ZrCoBi in F-43m by GW (G0W0@PBE) => computed band gap 1.19 eV
BeZn3Se4 in R3m, fixed BeZn3S4 cell by DFT (r2SCAN) => electron effective mass m* 0.37 m_0